Simulation summary

[PBEsol+DMFT] titanium nitride (Ti4N3) (Cmmm): largest screened d-shell local moment in the paramagnetic phase = 0.090 μ_B, maximum instantaneous local moment of a d shell = 1.514 μ_B, mass enhancement factor = 1.186
[PBEsol+DMFT] W-Ni-Mg compound WNi3Mg2 (P4/mmm): largest screened d-shell local moment in the paramagnetic phase = 0.068 μ_B, maximum instantaneous local moment of a d shell = 0.993 μ_B, mass enhancement factor = 1.201
[PBEsol+DMFT] B2 RuAl, ε_biax = -0.5% in the (110) plane: largest screened d-shell local moment in the paramagnetic phase = 0.128 μ_B, maximum instantaneous local moment of a d shell = 1.405 μ_B, mass enhancement factor = 1.194
[PBEsol+DMFT] V-Co compound V2Co3 (I4/mmm), 16 GPa: largest screened d-shell local moment in the paramagnetic phase = 0.398 μ_B, maximum instantaneous local moment of a d shell = 1.857 μ_B, mass enhancement factor = 1.557
[PBEsol+DMFT] cadmium copper oxide (CdCu2O3) (Pmmn): largest screened d-shell local moment in the paramagnetic phase = 0.829 μ_B, maximum instantaneous local moment of a d shell = 0.934 μ_B
[PBEsol+DMFT] Mg-Co compound MgCo5 (P-62m), with the lattice vectors of MgRh5: largest screened d-shell local moment in the paramagnetic phase = 1.141 μ_B, maximum instantaneous local moment of a d shell = 1.700 μ_B
[PBEsol+DMFT] VTi2S3Se3 (P3m1): largest screened d-shell local moment in the paramagnetic phase = 0.748 μ_B, maximum instantaneous local moment of a d shell = 1.969 μ_B, mass enhancement factor = 1.695
[PBEsol+DMFT] La2Ni2O3N (Fmmm): largest screened d-shell local moment in the paramagnetic phase = 0.349 μ_B, maximum instantaneous local moment of a d shell = 1.044 μ_B, mass enhancement factor = 2.049